Calculated properties

strontium-doped Hf0.5Zr0.5O2 in the polar Pca2_1 phase, Sr on 6.25% of cation sites with compensating V_O on 3.12% of O sites, (001) thin film under 0% biaxial strain, one quasirandom Hf15Zr15Sr2O62 supercell by HSE06 on r2SCAN+rVV10 geometries (remark: not checked against measurements) -> calculated band gap E_g (counting any defect levels) 5.12 eV
vitreous InGaZnO4, reaction Zn-O + H2O → Zn-OH + H-O of one molecule with one Zn-O bond, reaction at one typical 1.89 Å bond, where the attacked Zn has 4 O ligands and the departing O binds 2 Ga and 1 Zn at 114° and 128° to that bond by transition-state theory on r2SCAN+rVV10 (remark: not checked against measurements; a learned potential made the glass; other bonds change too; may be several orders of magnitude too high; the search is unsure in glasses with a metal; includes the molecule's move from another atom, where it may react more easily; the attacked bond doesn't fully break; no tunnelling or back reaction) -> log10 of the rate constant in s⁻¹ from the pre-reaction complex at 25 °C -7.8
platinum (Pt) [Fm-3m], pure shear stress on the (111) plane in the [1-10] direction by DFT-r2SCAN (remark: a lower, probably false magnetic state was set aside) -> strain perpendicular to the slip plane at a shear strain of 1.4% 0.1 %, strain perpendicular to the slip plane at a shear strain of 2.4% 0.3 %, strain perpendicular to the slip plane at a shear strain of 3% 0.4 %, strain perpendicular to the slip plane at a shear strain of 3.5% 0.5 %, strain perpendicular to the slip plane at a shear strain of 4.4% 0.8 %, strain perpendicular to the slip plane at a shear strain of 5.2% 1.1 %
Zr5CuSn3 [P63/mcm], r2SCAN structure by r2SCAN+SOC -> ρλ along the a axis at constant λ 37.5 ×10⁻¹⁶ Ω m², ρ₀λ product along c (constant mean free path approximation) 11.1 ×10⁻¹⁶ Ω m², product of bulk resistivity and electron mean free path ρ_0λ (constant λ, conductivity averaged over directions) 20.9 ×10⁻¹⁶ Ω m²
gaseous [PbCl2]2 by PBE0-D3(BJ) -> electric dipole moment 3.53 D, E(HOMO) -8.06 eV, calculated energy difference between the LUMO and the HOMO 5.77 eV, ZPE correction to the electronic energy 11.1 kJ mol⁻¹, S°(298 K) 459 J/(mol K), wavenumber of the strongest IR-active mode in the harmonic approximation 202 cm⁻¹
hydroxylated β-Ga2O3(010), with 5.8 terminal OH and 5.8 bridging OH per nm², after replacing 5.8 OH per nm² by Br, 1.37 nm² cell by r2SCAN+rVV10 (remark: from a provisional projection) -> ICOHP(Br-Ga), mean for added Br bonded to 1 Ga -5.64 eV, mean Br-Ga bond order (ICOBI) for added Br bonded to 1 Ga 0.78
wurtzite CdS [P63mc], Sn on Cd's site by r2SCAN+rVV10 -> no. of unpaired electrons for defect charge +2 0.0, no. of unpaired electrons for defect charge +1 1, no. of unpaired electrons for defect charge 0 0.0, local magnetic moment on the Sn atom in charge state +1, within its PAW sphere 0.19 Bohr magnetons
Al-substituted Pbca ZrO2 (antipolar orthorhombic), Al/(all cations) = 12.5%, compensating O vacancy site fraction = 3.12%, cell and ions relaxed to zero stress, single Zr28Al4O62 SQS cell by DFT-PBEsol (remark: not checked against measurements; the polar phase is strongly distorted) -> relative energy with respect to the ferroelectric Pca2_1 phase 33.7 meV per formula unit
aqueous [CuF3(OH)]²⁻, square planar, doublet by ωB97M-V/SMD//B3LYP-D4 with no outer waters -> Cu–F Wiberg bond index 0.20, Cu–OH Wiberg bond index 0.29
amorphous ternary oxide containing gallium and zinc in a mole ratio of 1 to 5, O atom (bonded to 1 Ga and 3 Zn; 3.84 Å from the defect) at interstitial H (charge -1; as a hydroxyl; nearest metals Zn at 2.4 Å, Zn at 2.4 Å, Zn at 2.4 Å, Ga at 2.9 Å and Zn at 2.9 Å) by DFT-r2SCAN (remark: not checked against measurements; a learned potential made the glass; metals trap two of the electrons, and in HSE06 such forms are almost never as stable as charge +1; without the cell's charged background, about 0.2 eV higher per unit of positive charge; with the core hole its sign may differ) -> initial-state ΔBE(O 1s) vs. the O mean in the defect-free film 0.34 eV, initial-state ΔBE(O 1s) vs. the same atom without the defect 0.10 eV
the gas-phase dissociative electron attachment e⁻ + LaOBr → LaO + Br⁻ by r2SCAN-D4//ωB97X-D3(BJ) (remark: not checked against measurements) -> minimum energy thermochemically required for the reaction at 0 K 1.08 eV
complex of a Ga vacancy and added H near the a-Al2O3/a-InGaZnO4 heterointerface, d_int = 2.2 Å (in a-InGaZnO4, from interface #1) by DFT-HSE06 (remark: one site in one model; includes a wider rearrangement of the stack; the passivant doesn't stay bonded at the defect; its depth differs with its charge; not checked against measurements) -> passivation reaction energy referenced to H2 molecules, with the Fermi level at mid-gap of amorphous InGaZnO4 (negative = exothermic) -2.35 eV
aqueous cleavage of the P-O bond of [PH(O)2-OPH(O)2]²⁻ by water, competing direct path, no adduct formed, not the lowest path found, 3 extra explicit waters, pure water by LC-ωPBE-D3(BJ)/SMD//B3LYP-D4 (remark: this method missed its lab check; continuum solvation is poor at so high a charge) -> activation free energy at 25 °C (largest rise from the reactants or any earlier minimum) 136.2 kJ mol⁻¹
gas-phase ion-pair formation e⁻ + HfCl(OMe) → HfCl⁺ + OCH3⁻ + e⁻ by B2GP-PLYP-D3(BJ)//ωB97X-D3(BJ) (remark: not checked against measurements; the spin-orbit correction may lower a closed shell slightly too much) -> minimum energy thermochemically required for the reaction at 0 K 10.98 eV
gas-phase reaction AlH2(N(CH3)2) → AlH3 + CH3NCH2 by transition-state theory on r2SCAN-D4//PBE0-D3(BJ) with Lindemann falloff (remark: the same calculation in ωB97M-V missed its lab check on main-group rates; the saddle lies below the separated products) -> log10 of the rate constant in s⁻¹ at 300 °C in 100 Pa of N2 -0.7
gas-phase ion-pair formation e⁻ + AuMe(CO) → Au(CO)⁺ + CH3⁻ + e⁻ by B2GP-PLYP-D3(BJ)//ωB97X-D3(BJ) (remark: not checked against measurements) -> minimum energy thermochemically required for the reaction at 0 K 11.10 eV